DFT results

Task: estimate the B3LYP-D4/C-PCM with no outer waters result for aqueous-phase [Hg(C2HO4)(H2O)5]+ (octahedral, singlet, ligand bound by 1 carboxyl O, protonated at carboxyl O; ligand, in any protonation state: oxalate).
Answer: highest harmonic vibrational frequency 3823 cm^-1

Q: What does B3LYP-D4/C-PCM with no outer waters give for aqueous [V(NO3)(H2O)5]²⁺ (capped trigonal prismatic, triplet, ligand bound by 2 O; ligand, in any protonation state: nitrate)?
A: The highest harmonic vibrational frequency is 3803 cm^-1.